Calculated properties

- Ni2STe (Cm): GGA-PBEsol mean distance from the Ni site to its first shell of neighbours 2.157 Å